{"formula": "In4Ga2AlP7", "sg": "R3m", "case": "+1% axial strain in the [1-100] direction", "xc": "DFT-PBEsol", "orientationally averaged effective hole mass (harmonic average) [m0]": 0.184, "strain energy [meV per atom]": 0.699, "uniaxial tensile stress (negative in compression) [GPa]": 1.003}
{"formula": "B20 PtAl", "sg": "P213", "case": "+1.5% uniaxial strain along [110]", "xc": "DFT-HSE06", "density of states N(E) averaged over approximately E_F ± 0.2 eV [states/eV per atom]": 0.156, "strain energy [meV per atom]": 2.160, "uniaxial tensile stress (negative in compression) [GPa]": 3.247}
{"formula": "ordered Hf0.5Zr0.5B2", "sg": "P6/mmm", "case": "(10-10) plane strained biaxially by -3%", "xc": "r2SCAN+D3(BJ)-ATM", "density of states N(E) averaged over approximately E_F ± 0.2 eV [states/eV per atom]": 0.095, "strain energy [meV per atom]": 38.11, "average in-plane normal stress (+ tensile, − compressive) [GPa]": -21.46}
{"formula": "Ba2PtCuSb2", "sg": "P-6m2", "case": "(0001) plane strained biaxially by +1.5%", "xc": "MACE-MPA-0 (machine-learned potential)", "volume per atom [A^3/atom]": 30.4}